DFT results

HSE06-D3(BJ)//r2SCAN+rVV10 with a ωB97M-V cluster correction run on amorphous SiO2 with 1.4 × 10¹⁴ free OH groups/cm², etch step (*O)3SiF + HF(g) + HF(g) → (*O)2SiF2 + *OH + HF(g) (HF breaking the Si-O back bond, with a second HF as the proton's relay), Si site with initial bond lengths Si-F 1.58 Å and Si-O 1.62, 1.64, 1.66 Å, breaking the 1.66 Å bond, 1.45 nm² cell (remark: r2SCAN+rVV10 missed its lab check on barriers; one patch of a glass that a learned potential made; one site of one small amorphous model; the surface is metastable, as it has a lower form) finished: barrier height relative to the separated reactants = -0.07 eV, Ea,rev (from adsorbed products) = 2.09 eV
rev-vdW-DF2//r2SCAN+rVV10 run on hydroxylated monoclinic HfO2(-111), with 2.3 terminal OH and 2.3 bridging OH per nm², reaction O-H* + ZrCl4 → O-ZrCl3* + HCl (first ligand exchange), 1.31 nm² cell (remark: r2SCAN+rVV10 missed its lab check on barriers; a lower path may exist) finished: transition state energy with respect to the isolated reactants = -1.43 eV, activation energy of the reverse reaction starting from an intermediate = 0.93 eV